Calculated properties

Compound, Case, Functional, Remark, ΔE_sub of Ru relative to the most stable Ru state there [eV]
diffusion of Ru along the coincidence interface between Ir(111) and Ti-terminated TiN(111), "16:13 surface unit cells, twist angle 13.9°, in-plane strain in TiN of 0.8% and 0.8%", RPBE, the same calculation in r2SCAN missed its lab check; an idealized interface, 0.00